Computed values

We ran r2SCAN on a free-standing (0001) nanofilm (thickness 0.72 nm) of tantalum mononitride (space group P-6m2, No. 187) (5-atomic-layer slab, Ta termination on both surfaces, ordered H overlayer adsorbed on the upper one at a coverage of 6.7 atoms/nm², 300 K, current ∥ [11-20], atomic-sphere projection) (remark: magnetic here, unlike the bulk, perhaps spuriously; functionals differ widely on its moments; not relaxed again in its lowest spin state; another spin state competes) and found that its fraction of the ballistic conductance carried by the adsorbed H atoms is 0.0 %, its relative contribution of atomic layer 1 from the top (tantalum) to the ballistic conductance is 13.6 %, its relative contribution of atomic layer 2 from the top (nitrogen) to the ballistic conductance is 1.2 %, its relative contribution of atomic layer 3 from the top (tantalum) to the ballistic conductance is 7.3 %, its relative contribution of atomic layer 4 from the top (nitrogen) to the ballistic conductance is 3.0 % and its relative contribution of atomic layer 5 from the top (tantalum) to the ballistic conductance is 74.9 %.

When a V_O + NH complex near the a-SiO2/a-InGaZnO4 interface (in the amorphous SiO2, 0.3 Å away from interface 1) is calculated with HISS (remark: one site in one model; a nearby site is lower; a lower state of another sort isn't counted; the passivant doesn't stay bonded at the defect; includes a wider rearrangement of the stack; not checked against measurements), the passivation reaction energy (negative if exothermic) exchanging atoms with N2 molecules and H2 molecules, Fermi level at mid-gap of amorphous InGaZnO4 is -0.66 eV and the NH3 passivation energy with H2 as by-product, negative when exothermic, Fermi level mid-gap in amorphous InGaZnO4 is 0.56 eV.